formula, space group, theory, volume [A^3/atom]
Hf2N2Se, Immm, DFT-PBEsol, 17.3